harmonic transition-state theory on RPBE//rev-vdW-DF2 gives *CH3C(O)O + *O → *CH2C(O)O + *OH on Mo(110) a log10 of the forward rate constant in s⁻¹ (200 °C, per site at unit coverages) of -2.0, a log10 of the forward rate constant in s⁻¹ (300 °C, per site at unit coverages) of 0.6, a log10 of the forward rate constant in s⁻¹ (400 °C, per site at unit coverages) of 2.4 and a log10 of the backward rate constant in s⁻¹ (300 °C, per site at unit coverages) of 9.6.

RPBE//r2SCAN+rVV10 gives the etch step (*O)3SiH + HCl(g) → (*O)2SiHCl + *OH (HCl breaking the Si-O back bond) on α-cristobalite SiO2(101) slab terminated by 4.9 single Si–OH groups per nm² of surface (1.63 nm² cell) (remark: r2SCAN+rVV10 missed its lab check on barriers) an activation barrier (from the adsorbed state) of 1.51 eV, a transition-state energy (relative to the separated reactants) of 1.34 eV and a reverse barrier of 0.17 eV.

HSE06 ΔSCF on r2SCAN+rVV10 geometries predicts that a Mo atom (in Cl2HMoO2; bonded to 2 O, H and 2 Cl) of reacted MoO2Cl2 (turned into Cl2HMoO2 (with H from the slab, on Si)) on Si(110) with a full monolayer of H, one bound to each top Si atom (coverage 0.80 per nm²) (remark: its lab check passed, but had no case like this; its calibration, in a metal, may not carry over; other products may be lower; less sure, as electrons probably drifted into a level that the hole pulls down; less sure for a transition metal in a compound) has a core-level Mo 3d5/2 binding energy (from the vacuum level of the adsorbate-free surface, calibrated to one measured line) of 236.34 eV.

a collision-limit estimate on ωB97M(2)//PBE0-D3(BJ) gives the gas-phase reaction Ti(MeCp)(OEt)3 → Ti(MeCp)(OEt)2 + OEt (remark: not checked against measurements) a log10 of an upper bound on the high-pressure rate constant in s⁻¹ (200 °C) of -19.8, a log10 of an upper bound on the high-pressure rate constant in s⁻¹ (300 °C) of -12.6 and a log10 of an upper bound on the high-pressure rate constant in s⁻¹ (400 °C) of -7.6.

r2SCAN predicts that wurtzite GaN with B on 16.7% of the cation sites (stress-free, one quasi-random Ga40B8N48 cell, lowest unconstrained path found for polarization reversal in 48 formula units) (remark: not checked against measurements) has a switching barrier of 105.7 meV per formula unit.

PBEsol predicts that LaIr2B2C (I4/mmm) (r2SCAN structure) has a product ρλ of resistivity and mean free path (constant mean free path, along a) of 11.4 ×10⁻¹⁶ Ω m², a product ρλ of resistivity and mean free path (constant mean free path, along c) of 16.3 ×10⁻¹⁶ Ω m² and a product ρλ of resistivity and mean free path (constant mean free path, from the conductivity's mean over directions) of 12.7 ×10⁻¹⁶ Ω m².

HSE06 gives titanium incorporated on the magnesium sublattice (TiMg) in magnesia (in its lowest form at each charge) (remark: the supercell may bias an open shell's anisotropy; not checked against measurements) a change in formation energy at a hydrostatic volume change of -1.5% (charge +1, Fermi level at the valence band top) of 34 meV, a change in formation energy at a hydrostatic volume change of +1.5% (charge +1, Fermi level at the valence band top) of -31 meV, a change in formation energy at -2% biaxial strain in the (001) plane in the most favourable orientation (charge +1, Fermi level at the valence band top) of 102 meV, a change in formation energy at +2% biaxial strain in the (001) plane in the most favourable orientation (charge +1, Fermi level at the valence band top) of -62 meV, a change in formation energy at -1% strain under uniaxial stress along [110] in the most favourable orientation (charge +1, Fermi level at the valence band top) of 42 meV and a change in formation energy at +1% strain under uniaxial stress along [110] in the most favourable orientation (charge +1, Fermi level at the valence band top) of 22 meV.

transition-state theory on RPBE//r2SCAN+rVV10 predicts that the reaction Cl* + H* → HCl(g) (recombinative desorption) with one atom from each of two neighbouring top atoms that aren't dimerised (GeH-Cl and SnH-H) on otherwise H-covered Ge(001) with a (2×1) reconstruction (2.56 nm² cell) (remark: r2SCAN+rVV10 missed its lab check on barriers; a lower path may exist) has a log10 of the rate constant of crossing the barrier in s⁻¹ (300 °C) of 1.8, a log10 of the rate constant of crossing the barrier in s⁻¹ (400 °C) of 3.5 and a log10 of the rate constant of crossing the barrier in s⁻¹ (500 °C) of 4.8.

HSE06 predicts that a-InGaZnO (In:Ga:Zn = 2:1:1) with one O atom replaced by F (at an O site originally bonded to Ga at 1.79 Å, Zn at 1.93 Å, In at 2.08 Å) (remark: a learned potential made the glass; not checked against measurements; one site in one model) has a transition level below conduction band (+1/-1) of -1.30 eV.

ωB97X-D3(BJ) gives gaseous GeMe2F (name: fluorodimethylgermanium) a Hirshfeld charge on the Ge atom of 0.38 e, a Hirshfeld charge on each methyl ligand of -0.06 e, a Hirshfeld charge on the F atom of -0.27 e, a Hirshfeld spin population on the Ge atom of 0.70, a Hirshfeld spin population on each methyl ligand of 0.12 and a Hirshfeld spin population on the F atom of 0.06.

B2GP-PLYP-D3(BJ)//ωB97X-D3(BJ) gives gas-phase negative ion formation via e⁻ + SiF3(NCO) → SiF2(NCO) + F⁻ (remark: not checked against measurements) a thermochemical threshold energy at 0 K of 3.59 eV.

PBEsol on r2SCAN geometries predicts that an extra Ti atom in amorphous TiN (relaxed from the largest voids, mean over sites) (remark: the same calculation in r2SCAN missed its lab check; a learned potential made the glass; single hops understate the barrier to diffusion) has a barrier of the easiest single hop of 1.75 eV and a solution energy at the easiest hop's saddle (against bulk Ti) of 0.45 eV.

r2SCAN predicts that an O atom (bonded to 1 In, 1 Ga and 2 Zn; 3.08 Å from the defect) at an O vacancy (charge +2; the missing O was bonded to 2 In, 1 Ga and 1 Zn; nearest metals Ga at 2.0 Å, In at 2.1 Å, In at 2.5 Å, Zn at 2.6 Å and Zn at 3.2 Å) in a-In–Ga–Zn–O with cation ratio In:Ga:Zn = 4:2:3 (remark: such values missed their lab check; a learned potential made the glass) has a quadrupole coupling C_Q of ¹⁷O of 3.13 MHz and a field-gradient asymmetry η of 0.22.

PBEsol ΔSCF on r2SCAN+rVV10 geometries gives a C atom (in C5H5; bonded to H and 2 C, and to 2 Ru of the surface) of the adsorbed product of the step RuCp2 → Ru(C5H5)* + C5H5* on bare Ru(0001) (coverage 0.99 per nm²) (remark: not checked against measurements; the product may have lower forms) a core-level C 1s binding-energy shift (relative to C bonded to H, 2 C and Ru in gaseous RuCp2, after adding the adsorbate-free surface's work function) of -0.46 eV.

RPBE + transition-state theory with a kT/h prefactor predicts that oxygen vacancy near the a-Al2O3/a-InGaZn4O7 interface (2.6 Å into the amorphous InGaZn4O7 from interface 2, total charge 0, reaction: the O vacancy + H2 → 2 H on its cations) (remark: one path at one site in one model; not checked against measurements) has a log10 of the zero-point-corrected reverse rate per second (at 125 °C) of -0.1 and a log10 of the zero-point-corrected reverse rate per second (at 400 °C) of 5.4.

r2SCAN+rVV10//rev-vdW-DF2 predicts that CF4 on the (111) surface of iridium (remark: the same calculation in rev-vdW-DF2 missed its lab check on binding energies) has a harmonic free energy of adsorption at 10 Pa (200 °C) of 0.79 eV, a harmonic free energy of adsorption at 10 Pa (300 °C) of 1.00 eV and a harmonic free energy of adsorption at 10 Pa (400 °C) of 1.20 eV.